First-principles data

r2SCAN+rVV10 run on hydroxylated rutile SnO₂(110) with 4.7 on-top OH and 4.7 bridging OH per square nanometre, reaction O-Sn(NMe2)3* + H2O → O-Sn(NMe2)2(OH)* + HNMe2 (co-reactant's ligand exchange; following O-H* + Sn(NMe2)4 → O-Sn(NMe2)3* + HNMe2; the grafted Sn is bonded to one O and one OH of the surface), 1.29 nm² cell (remark: sensitive to the slab's thickness) finished: R(H-N) in the transition-state geometry, new bond = 1.31 Å, R(Sn-O) in the transition-state geometry, new bond = 2.43 Å, R(O-H) in the transition-state geometry, bond broken = 1.18 Å, R(Sn-N) in the transition-state geometry, bond broken = 2.20 Å, lower bound on ν_imag at the transition state = 825 cm^-1
transition-state theory on r2SCAN+rVV10 run on bare W(110), reaction Mo(CO)6 → Mo(CO)5* + CO* at a full inhibitor layer of butyl(dimethylamino)dimethylsilane (bound by SiMe2(nBu)(NMe2) → SiC8H20N* + ½ H2; 2.0 per nm²), less one molecule per cell,, 1.48 nm² cell, gas at 10 Pa (remark: not checked against measurements; from a constrained structure, not a true saddle; with estimated vibrations) finished: log10 of the reverse rate constant in s⁻¹ at 250 °C = 11.9, log10 of the reactive sticking coefficient at 250 °C = 0.0
ωB97M(2)//PBE0-D3(BJ) run on the gas-phase reaction SnBr → Sn + Br (remark: spin-orbit coupling is treated only roughly) finished: bond dissociation enthalpy at 298 K = 311.0 kJ/mol
harmonic transition-state theory on rev-vdW-DF2 run on Ti(NH)Br₃* → Ti(HBr)NBr₂* on N/Ti-terminated TiN(100) (remark: this method missed its lab check on barriers) finished: log10 of the forward rate coefficient in s⁻¹ at 200 °C = -12.4, log10 of the forward rate coefficient in s⁻¹ at 300 °C = -7.7, log10 of the forward rate coefficient in s⁻¹ at 400 °C = -4.5
HSE06 on r2SCAN geometries run on Ga₂O₃ (amorphous), O atom (bonded to 3 Ga at 1.86 to 1.92 Å) (the lower in coupling of 2 such), defect-free, quenched sample 3 (remark: such values missed their lab check; a learned potential made the glass) finished: ¹⁷O quadrupolar coupling constant C_Q = 3.38 MHz
LDA run on noncentrosymmetric orthorhombic Pca2₁ polymorph of HfO₂, (011) film at +2% biaxial strain, single domain, axis 1 the long one and 3 along the polarization as counted from fluorite (remark: not checked against measurements) finished: C44 = 93 GPa, C55 = 86 GPa, C66 = 131 GPa
DD-RSH-CAM run on rhombohedral YOF in R-3m, interstitial Cu (remark: a lower state may be missing; less sure for a partly filled d or f shell; the carriers may be the host's own; a charge may not be stable; the host's gap may be too wide; this method missed its lab check) finished: ε(3+/2+) − Ev = 1.07 eV, Ec − ε(3+/2+) = 7.45 eV
r2SCAN+rVV10 run on otherwise H-covered AlN(0001)-2×2 with N adatoms, reaction Cl* + H* → HCl(g) (recombinative desorption) at an adatom and the nearest rest atom (N-H and Al-Cl), 1.00 nm² cell (remark: not checked against measurements) finished: energy of reaction to the separated products = 4.96 eV
HSE06 on r2SCAN geometries run on GaAs (F-43m) with C on 3.12% of the Ga sites (6.9×10²⁰ cm⁻³), periodic array of neutral dopants, at the undoped r2SCAN lattice, no spin-orbit coupling (remark: not checked against measurements) finished: theoretical energy gap of the pure host crystal = 1.304 eV
r2SCAN ΔSCF on r2SCAN+rVV10 geometries run on α-cristobalite SiO2(101) with 4.9 single silanols per nm², O atom (in C4H10AlO; bonded to C and Al; accepting an H bond from O) of the adsorbed product of the step O-H* + AlMe2(OiPr) → O-AlMe(OiPr)* + CH4, coverage 0.61 per nm² (remark: its lab check passed, but had no case like this; the product may have lower forms) finished: oxygen 1s ionisation energy referred to the adsorbate-free surface's vacuum level after calibration against a single measured line = 536.74 eV, O 1s CLS relative to the substrate component = -1.24 eV, initial-state component of the O 1s binding energy shift with respect to the substrate line = -1.03 eV, relaxation contribution to the O 1s chemical shift with respect to the substrate peak = -0.21 eV
r2SCAN+rVV10 run on Sr-doped polar orthorhombic HfO₂ (Pca2₁) with Sr on 3.12% of cation sites and charge-compensating vacancies on 1.56% of O sites, (111) film at -3% biaxial strain, one quasi-random Hf31SrO63 cell, uniform polarization reversal with oxygen crossing the cation planes, through Pbcm finished: volume per cation site at the transition state = 31.80 Å³, theoretical bandgap energy (at the transition state) = 3.95 eV
HSE06 on r2SCAN geometries run on an extra Cu atom in amorphous GeSe2, charge +1, mean over cells (remark: not checked against measurements; a learned potential made the glass; the guest binds to a flaw of the glass in some cells) finished: energy barrier to migrate 10 Å from the most stable site = 0.85 eV
rev-vdW-DF2 run on Ru(101̄1) with adsorbed CH₃NHC finished: shortest interfacial C–Ru bond, adsorbate C to surface Ru = 2.07 Å, shortest interfacial N–Ru bond, adsorbate N to surface Ru = 2.39 Å, length of the longest C-N bond within the adsorbed species = 1.47 Å, r(N–H) within the adsorbate = 1.02 Å, r(C–H) within the adsorbate = 1.10 Å
transition-state theory on RPBE//r2SCAN+rVV10 run on non-crystalline Si₃N₄ with areal densities of 4.3 fluorine atoms/nm² and 4.3 NH groups/nm², etch step (*N)SiF3 + HF(g) + HF(g) → *NH + HF(g) + SiF4(g) (HF breaking the last Si-N back bond, with a second HF as the proton's relay; once the site has reacted with 2 HF), at the Si that starts bonded to F at 1.57, F at 1.57, F at 1.58 and N at 1.68 Å, whose 1.68 Å bond breaks, 1.16 nm² cell (remark: r2SCAN+rVV10 missed its lab check on barriers; a higher saddle may lie on the way; a lower adsorbed state, with the proton already passed, may exist; its edge-sharing tetrahedra may be unusually reactive; one patch of a glass that a learned potential made; one site of one small amorphous model; the reference surface relaxed to a lower form; the surface is metastable, as it has a lower form) finished: decadic logarithm of the barrier-crossing rate constant in s⁻¹ from the adsorbed state at 25 °C = -8.1, decadic logarithm of the barrier-crossing rate constant in s⁻¹ from the adsorbed state at 250 °C = 0.1
r2SCAN with semicore states run on amorphous oxide of In and Ga in the atomic ratio 1:2, O atom (bonded to 2 In and 2 Ga at 1.93 to 2.26 Å), defect-free, quenched sample 2 (remark: such values missed their lab check; a learned potential made the glass) finished: ¹⁷O quadrupolar coupling constant C_Q = 2.17 MHz
HSE06 run on m-ZrO₂ (P21/c) with Ce on 6.25% of cation sites, arranged so the dopants fill neighbouring cation planes in turn, the planes normal to the polar phase's b axis, stress-free, Zr30Ce2O64 cell (remark: not checked against measurements) finished: shortest axis of the pseudocubic unit cell = 5.178 Å, intermediate axis length of the pseudocubic unit cell = 5.212 Å, longest pseudocubic lattice constant = 5.350 Å